TiZrHf2O8 (C222), N_O center (next to 1 Hf, 1 Ti and 1 Zr), 1 of 32 replaced / PBEsol / ΔE_sub: 5.32 eV
CSi5 (P3m1), Co_Si center (site 2 of 5), 1 of 20 replaced / r2SCAN (remark: doubtful: it includes the strain energy of another functional's geometry) / ΔE_sub: 1.04 eV
AlIn5Sb6 (P1), Zn_In center (site 1 of 5), 1 of 10 replaced / PBE / ΔE_sub: 0.38 eV
MgCuP (Pnma), Cd substituting for Cu, 1 in 8 / revPBE (remark: doubtful: it includes the strain energy of another functional's geometry) / ΔE_sub: 1.76 eV